crystal	symmetry	case	functional	remark	result	experiment
monoclinic ordered BeGeP0.5Sb0.5As	C2, #5	-	GAM	-	energy of formation 0.14 eV/atom	-
orthorhombic YRh2NiSi2	Imma, #74	-	SOGGA	-	density of states within about 0.4 eV of the Fermi level 0.409 states/eV per atom	-
MoO3-II	P21/m	-	HISS	-	calculated widest gap near the Fermi level 3.906 eV; calculated gap between filled and empty levels 3.906 eV	MoO3 (Pnma): band gap 2.9 eV
HfNbN2	Pbcm	-	DFT-PBEsol	-	bulk modulus 305 GPa	-
MnAl	Pm-3m	-	DFT-PBEsol	-	density of states within about 0.2 eV of the Fermi level 1.044 states/eV per atom; mean Fermi velocity 2.647 10⁵ m/s; spin polarisation near the Fermi level -83.71 %; largest spin moment on one atom 1.832 μB	MnAl (τ, P4/mmm): ordered moment 1.94 μB (for Mn)
FeCo3Ni8	P-31m	-	DFT-HSE06	doubtful: the cell isn't fully relaxed	net moment 1.32 μB/atom	-
K2CdCl4	C2/m	-	r2SCAN+D3(BJ)	doubtful: it relaxed to a cell whose proportions differ from the given one's by over 8%	mean electron mass 0.46 m_e	-
trigonal ordered W0.5Mo0.5Se0.5Te1.5	P3m1, #156	Fe on the Mo site (Fe_Mo) (site 1 of 2), sublattice concentration 1/6	DFT (LDA)	doubtful: it includes the strain energy of another functional's geometry	substitution energy 1.68 eV	-